Calculated properties

Crystal  Space group  Theory  Remark  Magnetic moment [μB per atom]
KNaFe2O4  C2221  PBE  -  0.00
HoHg2  P6/mmm  PBE  4f moments left out  0.00
KTi4As5  P-6m2, no. 187  r2SCAN  -  0.00
Tl2Ca2Se3  R-3m, no. 166  PBE  -  0.00
Rb2AgP  Cmcm  HSE06  -  0.00
KMgAlP2  Cmme, no. 67  LAK  -  0.00
NaClO4  F-43m  PBE  -  0.00
BaFeSi2O6  I4/mmm  r²SCAN+rVV10  -  0.00